DFT results

otherwise H-covered Si(110), band of the antisymmetric C-H stretch of CH3 bonded to Ga (4 modes per cell) at the reacting site after the step Ga(CH3)3(g) → Ga(CH3)2* + CH3* (at two bonded surface atoms (bare Si and bare Si)), 1.3 nm² cell | rev-vdW-DF2 (remark: the product may have lower forms) | harmonic wavenumber (intensity-weighted mean) 3019 cm-1